CoLaGe3 (I4mm) was studied in PET-OMAD-S (machine-learned potential) (remark: without LO-TO splitting), where its top zone-centre optical mode equals 283 1/cm.

PbSrSO6 (P312) was studied in LDA, where its me* equals 0.43 m₀.

Within r2SCAN+D3(BJ), V4C2AsP3 (Pm) (remark: doubtful: the cell is unstable against strain in DFT) is found to have a shear modulus (VRH average) of 88.98 GPa, an aggregate Young's modulus Y (VRH) of 230.7 GPa and a VRH Poisson's ratio of 0.296.

Within PBEsol, VCsCl6 (F-43m) is found to have a me* of 2.21 m₀.

Al3PO7 (R3m) was studied in PET-OMat-S (machine-learned potential), where its second-order elastic constant C44 equals 82.06 GPa, its VRH Poisson's ratio equals 0.283, its polycrystalline longitudinal sound velocity equals 9.388 km/s, its transverse wave speed cT in a polycrystalline solid equals 5.163 km/s and its Debye temperature from elastic constants equals 784.2 K.

Within LDA, TiSi2C3 (P3m1) (remark: doubtful) is found to have a me* of 0.94 m₀.

Within LDA, Ge4STe3 (R-3m) (remark: without LO-TO splitting) is found to have a top zone-centre optical mode of 207 1/cm.

Within MACE-MPA-0 (machine-learned potential), Ga3La2Ca (P4/mmm) is found to have a ΔHf of -0.54 eV per atom.

MgAgAl4 (C2/m) (+2.4% biaxial strain in the (001) plane) was studied in PET-OMat-S (machine-learned potential), where its min. optical phonon freq. at Γ (imag. as negative) equals 73.48 1/cm.

Within PET-OMat-S (machine-learned potential), GaAlIn4P2Sb4 (P1) is found to have a ΔHf of -0.16 eV per atom.

Within r2SCAN+D3(BJ), As2SSe2 (R-3m) is found to have a me* of 0.15 m₀.

InLaGe2 (P-3m1) was studied in HSE06, where its calculated band gap equals 0.00 eV.

Within PBEsol, Sr3SSe2 (Immm) is found to have an atomic volume of 28.7 Å3/atom.

Within WC, MnFr2Cl6 (Fm-3m) is found to have a net spin moment of 0.33 μB per atom.

InLi3 (Fm-3m) (at 3 GPa) was studied in PBEsol (remark: without LO-TO splitting), where its top zone-centre optical mode equals 397 1/cm.

Within r2SCAN, Mg5S3SeTe (Imm2) is found to have a ΔHf of -1.47 eV per atom.

In2PSb (P3m1) was studied in PBEsol (remark: without LO-TO splitting), where its top zone-centre optical mode equals 313 1/cm.

SnAu2SSe2 (Cmc21) was studied in r2SCAN, where its me* equals 0.50 m₀.

Within PBEsol, InY2SbO7 (Ama2) is found to have a total (electronic + ionic) dielectric constant of 18.5.

CuNbO3 (C2/m) was studied in PBEsol (remark: without LO-TO splitting), where its top zone-centre optical mode equals 877 1/cm.

Within r2SCAN, AgNa2Cl3 (Immm) (+2% biaxial strain in the (001) plane, other dimensions held) (remark: without LO-TO splitting) is found to have a top zone-centre optical mode of 169 1/cm.

Zr2TiHfO8 (C222) was studied in PBEsol (remark: without LO-TO splitting), where its top zone-centre optical mode equals 809 1/cm.

NbCr2C2N (Amm2) was studied in r2SCAN, where its ΔHf equals -0.26 eV per atom.

Within r2SCAN, Ba3B2Sn3O12 (P-62m) (remark: without LO-TO splitting) is found to have a top zone-centre optical mode of 1325 1/cm.